Simulation summary

Q: What does ωB97M-V/SMD//B3LYP-D4 give for the aqueous cleavage of the B-O bond of B(OH)2-OSi(OH)3 (a cluster model of borosilicate glass) by HF with HCl (3 further explicit waters, etchant at 1 mol/L, its parts already together, associative path) (remark: this method missed its lab check; the change with temperature is unreliable)?
A: The Gibbs energy barrier at 80 °C (largest rise from the reactants or any minimum reached first) is 46.2 kJ/mol and the log10 of the Eyring rate per bond in s⁻¹ (80 °C, 1 mol/L of preassociated etchant) is 6.0.

Q: What does RPBE give for cubic Ge [Fd-3m] (in shear on (110) along [001], other stresses relaxed) (remark: the same calculation in r2SCAN missed its lab check)?
A: The ideal shear strength (first peak of the true stress) is 9.43 GPa.

Q: What does r²SCAN+rVV10 give for an antipolar Pbca ZrO2 (100) slab in vacuum (8 cation layers) (indexed on a 10.1 × 5.3 × 5.1 Å cell, bare) (remark: not checked against measurements)?
A: The surface energy (mean of both faces) is 2.1 J/m2, the energy relative to the bulk monoclinic (P21/c) phase is 463.0 meV per cation, the energy of the crystal that it was cut from relative to the bulk monoclinic (P21/c) phase is 21.0 meV per cation and the magnitude of the difference between its faces' vacuum levels is 0.00 eV.

Q: What does RPBE give for missing O atom near the interface of amorphous HfO2 with amorphous InGaZn4O7 (6.7 Å into the amorphous InGaZn4O7 from interface 1, total charge 0, reaction: the O vacancy + H2 → 2 H on its cations) (remark: one path at one site in one model; not checked against measurements)?
A: The energy of the initial state relative to the neutral site alone and H2 in the gas is 0.96 eV, the energy of the transition state relative to the neutral site alone and H2 in the gas is 2.55 eV and the energy of the final state relative to the neutral site alone and H2 in the gas is 1.88 eV.

Q: What does DFT-r2SCAN give for vacancy-assisted diffusion of substitutional Cu on Ti sites in alpha-Ti [P63/mmc] (path: the lowest for long-range travel within one plane) (remark: a rival form or path lies close; the same calculation in PBEsol missed its lab check)?
A: The lowest principal value of the saddle's elastic dipole less the ground state's orientation average (positive if it expands the crystal) is -3.1 eV, the middle principal value of the saddle's elastic dipole less the ground state's orientation average (positive if it expands the crystal) is -1.0 eV and the highest principal value of the saddle's elastic dipole less the ground state's orientation average (positive if it expands the crystal) is 6.1 eV.

Q: What does LC-ωPBE give for a Si dangling bond backed by two Si and one Ge near the interface of the HfO2/SiO2 stack on Si0.5Ge0.5(001) strained to Si (0.5 Å into the Si0.5Ge0.5 from interface 1, the upper (001) face of Si0.5Ge0.5 against SiO2, total charge 0, reaction: Si• + H2 → Si-H + H) (remark: one path at one site in one model; the bonds that change differ from those named; the released atom ends up bonded, not free; the same calculation in HSE06 missed its lab check)?
A: The energy of the initial state relative to the neutral dangling bond alone and H2 in the gas is -0.19 eV, the energy of the transition state relative to the neutral dangling bond alone and H2 in the gas is 1.31 eV, the energy of the final state relative to the neutral dangling bond alone and H2 in the gas is -0.01 eV and the reaction energy from separated reactants to separated products is 0.93 eV.

Task: estimate the r²SCAN on r²SCAN+rVV10 geometries result for 2H-WS2 (space group P63/mmc) with V replacing 4.17% of the W atoms (7.7×10²⁰ cm⁻³) (bulk layered crystal, periodic array of neutral dopants, at the undoped r2SCAN+rVV10 lattice, no spin-orbit coupling) (remark: not checked against measurements).
Answer: number of free holes per dopant 1

Task: estimate the r²SCAN ΔSCF on r²SCAN+rVV10 geometries result for an O atom (bonded to N and Si of the surface) of reacted atomic O (turned into H2NO (with NH2 from the slab, on Si)) on (0001) face of beta-Si3N4 bearing 6.0 NH2 and 6.0 NH species per square nanometre (coverage 0.67 per nm²) (remark: not checked against measurements; other products may be lower).
Answer: core-level O 1s binding-energy shift (relative to O bonded to 2 H in gaseous H2O) -3.51 eV, initial-state part of the O 1s shift (relative to O bonded to 2 H in gaseous H2O) -0.44 eV and final-state (screening) part of the O 1s shift (relative to O bonded to 2 H in gaseous H2O) -3.07 eV

Task: estimate the scalar-relativistic PBE0 result for an isolated neutral B–Ba atom pair (lowest electronic state found, head-on collision, by centre-of-mass energy) (remark: not checked against measurements).
Answer: distance of closest approach (at 1 eV) 1.812 Å, distance of closest approach (at 3 eV) 1.667 Å, distance of closest approach (at 10 eV) 1.426 Å, distance of closest approach (at 30 eV) 1.174 Å, distance of closest approach (at 100 eV) 0.886 Å and distance of closest approach (at 300 eV) 0.635 Å

Task: estimate the DFT-r2SCAN result for an O atom (neighbours Ga at 1.90 Å (which has 4 O), Zn at 1.95 Å (4 O), In at 2.18 Å (5 O), In at 2.36 Å (6 O); 2.63 Å from the defect) at an O vacancy (charge 0; the missing O was bonded to 1 In, 1 Ga and 2 Zn; nearest metals Ga at 1.5 Å, Zn at 1.5 Å, In at 2.2 Å, Zn at 2.5 Å and Zn at 3.6 Å) in amorphous InGaZnO4 (cooled at 3 K/ps) (remark: not checked against measurements; a learned potential made the glass; with the core hole its sign may differ).
Answer: initial-state O 1s binding-energy shift (relative to its element's mean in the defect-free film) 0.44 eV and initial-state O 1s binding-energy shift (relative to the same atom without the defect) 0.36 eV

Task: estimate the HSE06-D3//r²SCAN+rVV10 result for the BCl3 + clean bixbyite Y2O3(111) system (coverage 0.52 per nm², intact) (remark: not checked against measurements; at best metastable, as a reacted form is lower in r2SCAN+rVV10).
Answer: adsorption energy (negative if bound) -3.68 eV

Task: estimate the HISS result for Se on O's site in monoclinic HfO2 [P21/c] (on the O site with 3 Hf neighbours at a mean 2.08 Å, net spin 0 μB at charge +2 and 1 μB at charge +1) (remark: it has rearranged away from the named sites; one charge is never the lowest (negative U); the host also self-traps holes; such values missed their lab check).
Answer: emission width at 0 K (hole capture at charge +1) 0.54 eV

Task: estimate the DFT-PBEsol result for the point defect Pt_i in trigonal Pt2Al3 [P-3m1] (remark: not checked against measurements).
Answer: effective formation energy (stoichiometric crystal at 300 °C) 1.21 eV

Q: What does r²SCAN ΔSCF give for an O atom (neighbours Zn at 1.98 Å (which has 4 O), Ga at 2.04 Å (5 O), In at 2.20 Å (5 O), Zn at 2.20 Å (5 O); 2.57 Å from the defect) at interstitial H (charge -1; as H on metal; nearest metals Zn at 1.8 Å, In at 1.8 Å, Ga at 2.6 Å, Zn at 2.9 Å and Zn at 3.0 Å) in amorphous indium gallium zinc oxide with an atomic ratio of In:Ga:Zn = 1:3:2 (remark: not checked against measurements; a learned potential made the glass; usually not the lowest form at this charge; without the cell's charged background, about 0.2 eV higher per unit of positive charge)?
A: The core-level O 1s binding-energy shift (relative to its element's mean in the defect-free film) is -1.07 eV.

Q: What does DFT-r2SCAN give for Si:Ga (Fd-3m, [Ga] = 7.7×10²⁰ cm⁻³, 1.56% of Si sites) (periodic array of neutral dopants, at the undoped r2SCAN lattice, site symmetry -43m) (remark: not checked against measurements)?
A: The mean nearest-neighbor distance of Ga is 2.382 Å, the displacement of Ga from the lattice site is 0.00 Å and the mean nearest-neighbor distance of the replaced atom in the undoped host is 2.357 Å.

Q: What does RPBE//rev-vdW-DF2 give for the SiF2N(CH3)2_ads → N(CH3)2_ads + SiF2_ads step on the Ru/Si-terminated surface of CsCl-type RuSi(110) (remark: not checked against measurements)?
A: The reaction energy (each species adsorbed separately) is 0.81 eV.